First-principles data

Formula & Case & Method & Remark & XPS chemical shift of Sb 3d5/2 vs. Sb bonded to 3 I in SbI3(g) [eV] \\
\hline
hydroxylated α-cristobalite SiO2(101) (single silanols, 4.9 OH/nm²) & Sb atom (in I2Sb; bonded to 2 I, and to O of the surface) of the adsorbed product of the step O-H* + SbI3 → O-SbI2* + HI, coverage 0.61 per nm² & PBEsol ΔSCF on r2SCAN+rVV10 geometries & not checked against measurements; the product may have lower forms; less sure, as electrons probably drifted into a level that the hole pulls down & -0.40 \\